First-principles data

Q: What does r2SCAN give for Ir1 Rh5 Sc2 (Pbam)?
A: The imaginary dielectric function ε2 (interband only) at 3 eV is 13 and the imaginary dielectric function ε2 (interband only) at 5 eV is 9.8.

Q: What does r2SCAN give for Al1 Na1 Si1 (P4/nmm)?
A: The imaginary dielectric function ε2 (interband only) at 3 eV is 40 and the imaginary dielectric function ε2 (interband only) at 5 eV is 8.9.

Q: What does r2SCAN give for Ru5 Si1 V4 (P4/mmm)?
A: The imaginary dielectric function ε2 (interband only) at 3 eV is 31 and the imaginary dielectric function ε2 (interband only) at 5 eV is 12.

Task: estimate the r2SCAN result for Ca4Pd3Pt (P4/mmm).
Answer: imaginary dielectric function ε2 (interband only) at 3 eV 5.2 and imaginary dielectric function ε2 (interband only) at 5 eV 3.5

Q: What does r2SCAN give for LiIrB (Fddd)?
A: The imaginary dielectric function ε2 (interband only) at 0.5 eV is 16, the imaginary dielectric function ε2 (interband only) at 0.75 eV is 14, the imaginary dielectric function ε2 (interband only) at 1 eV is 13, the imaginary dielectric function ε2 (interband only) at 1.25 eV is 18, the imaginary dielectric function ε2 (interband only) at 1.5 eV is 12 and the imaginary dielectric function ε2 (interband only) at 2 eV is 16.

Task: estimate the r2SCAN result for Ag2 Ge4 Hf1 Nb1 (P4mm).
Answer: imaginary dielectric function ε2 (interband only) at 3 eV 15 and imaginary dielectric function ε2 (interband only) at 5 eV 12

Task: estimate the r2SCAN result for Al1 B8 Nb1 Ti2 (P6/mmm).
Answer: imaginary dielectric function ε2 (interband only) at 3 eV 13 and imaginary dielectric function ε2 (interband only) at 5 eV 9.5

Task: estimate the r2SCAN result for La2 Pd1 Pt3 Sb4 (P4̄m2).
Answer: imaginary dielectric function ε2 (interband only) at 0.5 eV 60, imaginary dielectric function ε2 (interband only) at 0.75 eV 47, imaginary dielectric function ε2 (interband only) at 1 eV 26, imaginary dielectric function ε2 (interband only) at 1.25 eV 17, imaginary dielectric function ε2 (interband only) at 1.5 eV 15 and imaginary dielectric function ε2 (interband only) at 2 eV 18

Q: What does r2SCAN+rVV10 give for La1 S1 Sn1 (P4/nmm)?
A: The imaginary dielectric function ε2 (interband only) at 3 eV is 7.9 and the imaginary dielectric function ε2 (interband only) at 5 eV is 7.8.

Task: estimate the r2SCAN result for Mg1 Si2 Y2 (P4/mbm).
Answer: imaginary dielectric function ε2 (interband only) at 3 eV 13 and imaginary dielectric function ε2 (interband only) at 5 eV 9.0

Q: What does r2SCAN give for Au2 Mg4 Rh1 (R3̄m)?
A: The imaginary dielectric function ε2 (interband only) at 3 eV is 9.3 and the imaginary dielectric function ε2 (interband only) at 5 eV is 4.2.

Q: What does r2SCAN give for Ag3 Ga2 Mg4 (C2/m)?
A: The imaginary dielectric function ε2 (interband only) at 3 eV is 8.7 and the imaginary dielectric function ε2 (interband only) at 5 eV is 2.3.

Task: estimate the r2SCAN result for Ca1 Cu3 Y2 (P4/mmm).
Answer: imaginary dielectric function ε2 (interband only) at 3 eV 7.0 and imaginary dielectric function ε2 (interband only) at 5 eV 6.9

Task: estimate the r2SCAN result for Ca2 Pd4 Sb3 Sn1 (P4̄m2).
Answer: imaginary dielectric function ε2 (interband only) at 0.5 eV 60, imaginary dielectric function ε2 (interband only) at 0.75 eV 32, imaginary dielectric function ε2 (interband only) at 1 eV 26, imaginary dielectric function ε2 (interband only) at 1.25 eV 22, imaginary dielectric function ε2 (interband only) at 1.5 eV 15 and imaginary dielectric function ε2 (interband only) at 2 eV 7.3

Task: estimate the r2SCAN result for Al2 Pd3 Pt1 Y2 (P3m1).
Answer: imaginary dielectric function ε2 (interband only) at 0.5 eV 104, imaginary dielectric function ε2 (interband only) at 0.75 eV 45, imaginary dielectric function ε2 (interband only) at 1 eV 24, imaginary dielectric function ε2 (interband only) at 1.25 eV 16, imaginary dielectric function ε2 (interband only) at 1.5 eV 14 and imaginary dielectric function ε2 (interband only) at 2 eV 7.9

Q: What does r2SCAN give for Mg2Rh5ZnSi2 (P4/mbm)?
A: The imaginary dielectric function ε2 (interband only) at 3 eV is 9.8 and the imaginary dielectric function ε2 (interband only) at 5 eV is 6.6.

Task: estimate the r2SCAN result for elemental tin (I4/m).
Answer: imaginary dielectric function ε2 (interband only) at 0.5 eV 175, imaginary dielectric function ε2 (interband only) at 0.75 eV 104, imaginary dielectric function ε2 (interband only) at 1 eV 68, imaginary dielectric function ε2 (interband only) at 1.25 eV 62, imaginary dielectric function ε2 (interband only) at 1.5 eV 35 and imaginary dielectric function ε2 (interband only) at 2 eV 18

Q: What does r2SCAN give for Ca4Cu3Si (Pmm2)?
A: The imaginary dielectric function ε2 (interband only) at 3 eV is 7.0 and the imaginary dielectric function ε2 (interband only) at 5 eV is 4.0.

Task: estimate the r2SCAN result for Au2 Ca1 Y1 (P4/mmm).
Answer: imaginary dielectric function ε2 (interband only) at 3 eV 7.7 and imaginary dielectric function ε2 (interband only) at 5 eV 6.1

Task: estimate the r2SCAN result for As1 Co2 P1 Pd2 (P4mm).
Answer: imaginary dielectric function ε2 (interband only) at 3 eV 14 and imaginary dielectric function ε2 (interband only) at 5 eV 7.6

Task: estimate the r2SCAN result for Ca1 Ga4 Nb2 (I4/mmm).
Answer: imaginary dielectric function ε2 (interband only) at 3 eV 17 and imaginary dielectric function ε2 (interband only) at 5 eV 12

Task: estimate the r2SCAN result for Y2Au3In (Fmmm).
Answer: imaginary dielectric function ε2 (interband only) at 0.5 eV 57, imaginary dielectric function ε2 (interband only) at 0.75 eV 59, imaginary dielectric function ε2 (interband only) at 1 eV 36, imaginary dielectric function ε2 (interband only) at 1.25 eV 21, imaginary dielectric function ε2 (interband only) at 1.5 eV 13 and imaginary dielectric function ε2 (interband only) at 2 eV 12

Task: estimate the r2SCAN+rVV10 result for Ba3 Ca2 Sb4 (C2/m).
Answer: imaginary dielectric function ε2 (interband only) at 0.5 eV 0.71, imaginary dielectric function ε2 (interband only) at 0.75 eV 1.2, imaginary dielectric function ε2 (interband only) at 1 eV 1.1, imaginary dielectric function ε2 (interband only) at 1.25 eV 0.93, imaginary dielectric function ε2 (interband only) at 1.5 eV 1.1 and imaginary dielectric function ε2 (interband only) at 2 eV 6.0

Task: estimate the r2SCAN result for Au4 Ru1 Sc5 (P4/mmm).
Answer: imaginary dielectric function ε2 (interband only) at 0.5 eV 51, imaginary dielectric function ε2 (interband only) at 0.75 eV 19, imaginary dielectric function ε2 (interband only) at 1 eV 14, imaginary dielectric function ε2 (interband only) at 1.25 eV 17, imaginary dielectric function ε2 (interband only) at 1.5 eV 9.8 and imaginary dielectric function ε2 (interband only) at 2 eV 8.7

Task: estimate the r2SCAN result for Y2HfP3 (I4/mmm).
Answer: imaginary dielectric function ε2 (interband only) at 0.5 eV 4.6, imaginary dielectric function ε2 (interband only) at 0.75 eV 3.1, imaginary dielectric function ε2 (interband only) at 1 eV 2.4, imaginary dielectric function ε2 (interband only) at 1.25 eV 4.6, imaginary dielectric function ε2 (interband only) at 1.5 eV 6.1 and imaginary dielectric function ε2 (interband only) at 2 eV 7.4

Task: estimate the r2SCAN result for Cr1 Ga1 Pt6 (P4/mmm).
Answer: imaginary dielectric function ε2 (interband only) at 0.5 eV 64, imaginary dielectric function ε2 (interband only) at 0.75 eV 44, imaginary dielectric function ε2 (interband only) at 1 eV 37, imaginary dielectric function ε2 (interband only) at 1.25 eV 37, imaginary dielectric function ε2 (interband only) at 1.5 eV 30 and imaginary dielectric function ε2 (interband only) at 2 eV 28

Q: What does r2SCAN give for B14 Ho4 Ni1 (P4/mnc)?
A: The imaginary dielectric function ε2 (interband only) at 3 eV is 8.2 and the imaginary dielectric function ε2 (interband only) at 5 eV is 8.1.

Task: estimate the r2SCAN result for Mg2Pd3Sb2 (R3m).
Answer: imaginary dielectric function ε2 (interband only) at 0.5 eV 46, imaginary dielectric function ε2 (interband only) at 0.75 eV 23, imaginary dielectric function ε2 (interband only) at 1 eV 14, imaginary dielectric function ε2 (interband only) at 1.25 eV 9.4, imaginary dielectric function ε2 (interband only) at 1.5 eV 5.7 and imaginary dielectric function ε2 (interband only) at 2 eV 5.2

Task: estimate the r2SCAN result for Au1 Fe1 Mn2 N1 (P4/mmm).
Answer: imaginary dielectric function ε2 (interband only) at 3 eV 15 and imaginary dielectric function ε2 (interband only) at 5 eV 9.8

Q: What does r2SCAN give for ZrTiInN (P-3m1)?
A: The imaginary dielectric function ε2 (interband only) at 3 eV is 13 and the imaginary dielectric function ε2 (interband only) at 5 eV is 11.

Q: What does r2SCAN+rVV10 give for Ba2 Bi4 Ga1 (I4/mmm)?
A: The imaginary dielectric function ε2 (interband only) at 3 eV is 5.7 and the imaginary dielectric function ε2 (interband only) at 5 eV is 4.6.

Task: estimate the r2SCAN result for Al1 Pt1 Ru1 Sc1 (Pmmm).
Answer: imaginary dielectric function ε2 (interband only) at 0.5 eV 36, imaginary dielectric function ε2 (interband only) at 0.75 eV 32, imaginary dielectric function ε2 (interband only) at 1 eV 35, imaginary dielectric function ε2 (interband only) at 1.25 eV 32, imaginary dielectric function ε2 (interband only) at 1.5 eV 27 and imaginary dielectric function ε2 (interband only) at 2 eV 25